Task: estimate the r2SCAN+rVV10 result for Hg2CdZnS4 (Pmn21).
Answer: density 6.19 g/cm3, energy relative to competing phases 27 meV per atom and cohesive energy (E_coh) 2.63 eV atom⁻¹

Task: estimate the DFT-r2SCAN result for the (11-20) facet of trigonal HfMgTeO6 (P312).
Answer: ionization potential (IP) 7.82 eV